Computed values

1. ordered ZrSnSe₂.₅S₁.₅, sheet: RPBE (remark: doubtful: it includes the strain energy of another functional's geometry) energy of mixing from ZrSnS4 and ZrSnSe4 as such sheets -3.520 meV/atom